DFT results

Compound  Symmetry  Case  Theory  Remark  Result
C8HCsN4O2  P-1  electrons  HSE06 with spin–orbit coupling  The electrons are so heavy that they may hop rather than move in bands, which the calculation assumes  thermopower at 300 K for a doping level of 1e+18 cm⁻³ -714 μV/K; thermopower at 300 K for a doping level of 1e+19 cm⁻³ -516 μV/K; thermopower at 300 K for a doping level of 1e+20 cm⁻³ -318 μV/K; thermopower at 300 K for a doping level of 1e+21 cm⁻³ -124 μV/K
NaGe3P3  Pmc21  at 600 K  r2SCAN meta-GGA  -  phonon frequency below which 50% of the heat is carried for a grain size of 100 nm 67 cm⁻¹; phonon frequency below which 90% of the heat is carried for a grain size of 100 nm 145 cm⁻¹